Q: What does detailed balance with unit sticking on r2SCAN+rVV10//rev-vdW-DF2 give for CHCCHCHCCH adsorbed on the W(110) surface (remark: the same calculation in rev-vdW-DF2 missed its lab check on binding energies)?
A: The log10 k_des(200 °C) in s⁻¹ is -79.7, the log10 k_des(300 °C) in s⁻¹ is -62.2 and the log10 k_des(400 °C) in s⁻¹ is -49.9.

Task: estimate the PBE0-D3(BJ)//ωB97X-D3(BJ) result for the gas-phase ion-pair formation e⁻ + In(NCO)2 → In(NCO)⁺ + NCO⁻ + e⁻ (remark: not checked against measurements).
Answer: 0 K thermochemical threshold energy 7.66 eV

Q: What does HSE06-D3(BJ)//r2SCAN+rVV10 give for SiH3Cl adsorbed on amorphous Si2N2O slab bearing NH2 (1.7 nm⁻²), OH (3.4 nm⁻²) and NH (3.4 nm⁻²) (A = 1.18 nm² per cell) (remark: not checked against measurements; one patch of a glass that a learned potential made; the slab has a lower form)?
A: The energy of molecular adsorption, with negative values meaning bound is -0.52 eV.

Task: estimate the ωB97M-V/SMD//B3LYP-D4 result for the first intermediate in the aqueous cleavage of the Si-N bond of SiF-NH at a corner of the cage Si4(NH)6, whose other corners bear H (a cluster model of silicon nitride) by water (3 further explicit waters, in pure water, associative path; at this point: adduct).
Answer: Wiberg index of the scissile Si–N bond to the leaving group 0.71, IAO net charge q(Si) of the central atom 1.81 e, net atomic charge of the leaving N from IAO population analysis -1.18 e and new-bond Si–O Wiberg index 0.72

Q: What does r2SCAN+rVV10 give for one Zr atom on free-standing graphene with a four-atom hole (one C and its three neighbours) whose 6 rim atoms each carry one H (remark: not checked against measurements; assumes that the spin changes freely; leaving the opening costs more)?
A: The energy barrier for passing through the monolayer from the landing site is 0.16 eV and the trans-sheet penetration energy barrier measured from the deepest adsorption or binding site is 0.30 eV.

Task: estimate the PBE0-D3(BJ) result for the gas-phase reaction SnMe3(OEt) → SnHMe3 + MeCHO (remark: not checked against measurements).
Answer: enthalpy of activation at 298 K (one step) 193.3 kJ/mol and one-step activation entropy at 298 K and 1 bar -10 J/(mol K)

Task: estimate the rev-vdW-DF2 + harmonic transition-state theory result for outward migration of hydrogen at Pt(111) (the most weakly bound atom of an adsorbed layer of 14.8 H atoms/nm² (7 per cell), with the others left on the surface, from its most stable site up to 2.15 Å deep to that on the surface, no tunneling) (remark: not checked against measurements).
Answer: log₁₀(k/s⁻¹) at 200 °C 10.0, log₁₀(k/s⁻¹) at 300 °C 10.5 and log₁₀(k/s⁻¹) at 400 °C 10.9

Q: What does B2GP-PLYP-D3(BJ)//ωB97X-D3(BJ) give for the gas-phase dissociative ionization e⁻ + SnMe3 → SnMe2⁺ + CH3 + 2 e⁻ (remark: not checked against measurements)?
A: The 0 K thermochemical threshold energy is 9.24 eV.

Task: estimate the r2SCAN+rVV10 result for the reaction SiH4(g) → SiH3* + H* (dissociative adsorption) at the two atoms of one dimer (bare Ge and bare Ge) on otherwise H-passivated Si(001)-2×1 surface (A = 2.36 nm² per surface cell) (remark: not checked against measurements).
Answer: adsorption energy before reaction (negative if bound) -0.31 eV and overall reaction energy, from the separated reactants to the product -1.83 eV

Task: estimate the r2SCAN+rVV10 with HSE06 band edges result for the H_i defect in GeAsSe (Pnna) (remark: a lower state may be missing; such peaks were too low in GaN).
Answer: peak emission energy Eem for hole capture at charge -1 (if radiative) 0.97 eV

Task: estimate the ωB97M-V//PBE0-D3(BJ) result for the gas-phase reaction MoOF4 + SiH4 → Mo(O)HF3 + SiH3F (remark: not checked against measurements).
Answer: one-step barrier height in enthalpy at 298 K with respect to the free reactants 93.7 kJ/mol, activation Gibbs energy ΔG‡ at 298 K and 1 bar for a single step, with separated reactants as the zero of energy 134 kJ/mol, activation Gibbs energy ΔG‡ at 500 K and 1 bar for a single step, with separated reactants as the zero of energy 162 kJ/mol and activation Gibbs energy ΔG‡ at 700 K and 1 bar for a single step, with separated reactants as the zero of energy 190 kJ/mol

Q: What does ωB97M-V//ωB97X-D3(BJ) give for the gas-phase dissociative electron attachment e⁻ + SeF → Se⁻ + F (remark: not checked against measurements)?
A: The 0 K thermochemical threshold energy is 1.45 eV.

Q: What does PBEsol ΔSCF on r2SCAN geometries give for the H_i-H_i complex in monoclinic HfO2 (charge 0, atom: Hf with 2 H at 2.03 to 2.09 Å and 7 O at 2.07 to 2.25 Å, 2.0 Å from the defect) (remark: such values missed their lab check, which had only other elements; the frozen core may make Hf's shifts 10 to 20% too large)?
A: The Hf 4f core-level shift relative to the perfect crystal is -0.03 eV.

Q: What does DFT (r2SCAN) give for an O vacancy near the interface of amorphous SiO2 on amorphous InGaZnO4 (model 2) (5.2 Å into the amorphous InGaZnO4 from interface 1, at a site bonded to 1 Ga + 1 In + 2 Zn) (remark: one site in one model; one charge is only metastable; the glass itself may hold the carrier; a nearby site is lower; a lower state of another sort isn't counted; not converged with the cell's size; a lower structure may be missing; the same calculation in HSE06 missed its lab check)?
A: The defect level (+2/+1) above EV of a-InGaZnO4 is 2.20 eV and the defect level (+2/0) above EV of a-InGaZnO4 is 1.68 eV.

Q: What does DD-r2SCAN give for the F_i defect in GaN (total spin moment of 1 μB in the 0 charge state and 0 μB in the -1 charge state) (remark: one charge is never the lowest (negative U); such barriers missed their lab check, and real ones can be far lower)?
A: The classical barrier for electron capture at charge state 0 (configuration-coordinate diagram) is 0.25 eV.

Q: What does r2SCAN ΔSCF give for an In atom (neighbours O at 2.09, 2.18, 2.20, 2.22, 2.24 and 2.25 Å; nearest metal Zn at 2.79 Å) in indium zinc oxide (amorphous, 1 In per 5 Zn) (defect-free quenched configuration #1) (remark: not checked against measurements; a learned potential made the glass)?
A: The In 3d XPS binding energy shift vs. the mean over In atoms in the defect-free film is -0.29 eV.

Task: estimate the r2SCAN+rVV10 result for the reaction O-H* + O-GaMe2* → (O)2GaMe* + CH4 (later ligand exchange; following O-H* + GaMe3 → O-GaMe2* + CH4; the grafted Ga is bonded to one O and one OH of the surface) on β-Ga2O3(010), hydroxylated, terminal OH 5.8 nm⁻², bridging OH 5.8 nm⁻² (A = 1.37 nm² per surface cell).
Answer: Bader net atomic charge on the reacting H atom, transition state 0.45 e, Bader net atomic charge on the reacting Ga atom, transition state 1.72 e and Bader net atomic charge on the reacting C atom, transition state -0.44 e

Task: estimate the transition-state theory on optB88-vdW//r2SCAN+rVV10 result for the reaction [C2H3O2]* + AlMe3 → Me* + [C2H3O2]AlMe2 (AlMe3 = trimethylaluminium) at a full inhibitor layer of acetic acid (bound by AcOH + OH* → C2H3O2* + H2O; 3.4 per nm²), less one molecule per cell, on non-crystalline SiO2 with 4.1 surface OH groups per square nanometer (at a gas pressure of 10 Pa, in a 1.45 nm² simulation cell) (remark: not checked against measurements; from a constrained structure, not a true saddle; one patch of a glass that a learned potential made; the slab has a lower form; with estimated vibrations).
Answer: log10 of the net rate per site in s⁻¹ at 150 °C, for this reaction in the absence of competing ones -1.2, log10 of the net rate per site in s⁻¹ at 250 °C, for this reaction in the absence of competing ones -1.2 and log10 of the net rate per site in s⁻¹ at 350 °C, for this reaction in the absence of competing ones -1.1

Task: estimate the hybrid DFT (HSE06) result for the Cr_Si defect in 4H-SiC (P6_3mc) (4H polytype, charge -1, spin 3/2, on the quasi-cubic site of Si, about Cs symmetry, nucleus: Cr with 4 C at 2.00 to 2.03 Å, part of the defect and with the most spin).
Answer: site spin magnetisation (Voronoi-cell integration) 2.843 electrons, s-projected spin magnetization within the atom's PAW sphere 0.029 electrons, integrated p spin density inside the atomic PAW sphere 0.032 electrons and integrated d spin density inside the atomic PAW sphere 2.719 electrons

Q: What does HSE06 on r2SCAN geometries give for an O atom (bonded to 2 In and 2 Zn; to 3 In and 1 Zn without the defect; 2.53 Å from the defect) at an O vacancy holding one H (charge -1; as H on metal; the missing O was bonded to 3 In and 1 Zn; nearest metals In at 1.7 Å, In at 2.1 Å, In at 2.5 Å, In at 2.7 Å and Zn at 3.7 Å) in amorphous In-Ga-Zn oxide (In:Ga:Zn = 3:1:2) (remark: such values missed their lab check; a learned potential made the glass; it may ionize in a larger cell; metals trap two of the electrons, and in HSE06 such forms are almost never as stable as charge +1)?
A: The ¹⁷O C_Q is 2.90 MHz.

Q: What does DFT (r2SCAN) give for Ca-substituted polar orthorhombic Hf0.5Zr0.5O2 with Ca on 3.12% of cation sites and 1.56% of the O sites vacant to compensate it (epitaxial constraint: polar phase (111), biaxial strain +2%, orientation of lowest energy for this phase, 1 SQS, Zr16Hf15CaO63) (remark: not checked against measurements)?
A: The smallest of the three pseudocubic lattice parameters is 5.100 Å, the second-longest pseudocubic lattice parameter is 5.128 Å and the longest pseudocubic lattice constant is 5.314 Å.

Q: What does PBEsol ΔSCF on r2SCAN+rVV10 geometries give for a surface N atom (bonded to H and Al, and to C of the adsorbate; accepting 2 H bonds from N, donating an H bond to N; level with the adsorbate-free surface's top heavy atom; one of 2 alike) beside reacted hexafluorobutadiene (split into C4HF5 (with H from the slab, on N) and F (with no bond to the surface)) on AlN(0001) surface with 3/4 of the topmost Al atoms terminated by NH2 and the remaining 1/4 by NH3 (adsorbed at a surface density of 1.00 × 10¹⁴ per cm²) (remark: its lab check passed, but had no case like this; the slab has an unscreened polarization field; the slab's own field lowers the top's lines by roughly 0.55 eV against the substrate's; other products may be lower)?
A: The nitrogen 1s ionisation energy referred to the adsorbate-free surface's vacuum level after calibration against a single measured line is 401.90 eV and the XPS chemical shift of N 1s from the substrate component is 1.05 eV.

Q: What does ωB97X-D3(BJ) give for the transition state of the gas-phase oxygen transfer CoCp(CO) + N2O → CoOCp(CO) + N2 (triplet path, step 1 of 2)?
A: The modulus of the imaginary frequency ω‡ is 298 cm-1, the cobalt–nitrogen interatomic distance (shorter additional reactant–reactant bond) is 2.22 Å, the MBO(Co–N) for the shorter additional inter-reactant bond is 0.39, the Co–N bond length for the longer additional bond between the two reactants is 2.41 Å, the MBO(Co–N) for the longer additional inter-reactant bond is 0.13 and the net charge of the first reactant fragment from Hirshfeld population analysis is 0.34 e.

Q: What does ωB97M-V/SMD//B3LYP-D4 give for the aqueous oxidation of the Si-Si bond of Si(OSiH3)(SiH3)2-SiH3 (a cluster model of silicon under its native oxide) by HO2⁻ (with 3 extra water molecules treated explicitly, 1 mol L⁻¹ etchant, oxidation via a multistep mechanism) (remark: this method missed its lab check)?
A: The G_rel of the reactant complex (RC) at 25 °C, with the infinitely separated reactants set to zero is 22.2 kJ/mol, the Gibbs free energy change from the isolated reactants to the first intermediate, in which the bond remains intact, at 25 °C is 13.6 kJ/mol, the Gibbs energy of the second transition state relative to the separated reactants (Si-O forms and Si-O breaks, 25 °C) is 20.6 kJ/mol, the Gibbs free energy change from the separated reactants to the second intermediate, an adduct, at 25 °C is -6.8 kJ/mol, the Gibbs energy of the third transition state relative to the separated reactants (Si-O forms, Si-Si breaks and O-O breaks, 25 °C) is 13.9 kJ/mol and the Gibbs free energy of the product complex relative to the separated reactants at 25 °C is -524.4 kJ/mol.